Ag on Zn's site next to interstitial Li in wurtzite ZnO (P63mc) (charge 0, atom: Ag with 4 O at 2.16 to 2.50 Å, 1 Li at 2.51 Å and 1 Zn at 2.79 Å, part of the defect) was studied in r2SCAN ΔSCF (remark: such values missed their lab check, which had only other elements), where its Ag 3d core-level shift with respect to Ag_Zn in the -1 charge state equals 1.10 eV, its initial-state component of the Ag 3d XPS chemical shift, referenced to silver substituting for zinc in the -1 charge state equals 1.28 eV and its final-state component of the Ag 3d CLS (vs. Ag_Zn with q = -1) equals -0.18 eV.